DFT results

According to MACE-MPA-0 (machine-learned potential), Ti2AgZn [P4/mmm] has a ΔHf of -0.05 eV/atom. According to HSE06@PBE, GeC2Si3N8 [Pm] has a computed E_gap of 3.27 eV. According to PBE0@PBE, the (001) surface plane of SnZnSi2O6 [C2/c] (t_film = 7.7 Å) has a computed E_gap of 5.02 eV. According to rev-vdW-DF2, a substitutional In impurity at the Ag site (In_Ag) (3-fold site) in Ag5Pb2O6 [P-31m] (1 in every 10 substituted) (remark: doubtful: the average over energy may be far from the value at the Fermi level itself, and can even change the other way) has an electronic DOS in a window of about ±0.4 eV centered on the Fermi energy of 0.156 states/eV per atom.